Calculated properties

RPA@r2SCAN predicts that HgLiCsS₂ (space group #119) has a formation energy per atom of -1.11 eV per atom.
r²SCAN predicts that AgSF6 (space group Fm-3m) has a DOS near EF (about ±0.2 eV) of 0.189 states/eV per atom.
r²SCAN gives K₂Rb₂SeS (space group #31) (-1% isotropic strain within the (010) plane) an E_strain of 0.840 meV per atom and a mean biaxial stress (tension positive) of -0.396 GPa.
PBEsol gives NiAl3 (space group C2/m) (+2% uniaxial strain along [100]) (remark: without LO-TO splitting) an ω_max(Γ) of 394 1/cm.